First-principles data

According to transition-state theory on CCSD(T)//PBE0-D3(BJ), the gas-phase reaction SiH3(NSi2H6) + NH3 → SiH3(NH2) + disilazane (NSi2H6: disilylamido) (remark: not checked against measurements; the barrier from the reactants' complex may be much higher) has a log10 of the pseudo-first-order rate constant in s⁻¹ at 100 Pa of co-reactant and 200 °C of -11.7, a log10 of the pseudo-first-order rate constant in s⁻¹ at 100 Pa of co-reactant and 300 °C of -9.2 and a log10 of the pseudo-first-order rate constant in s⁻¹ at 100 Pa of co-reactant and 400 °C of -7.5.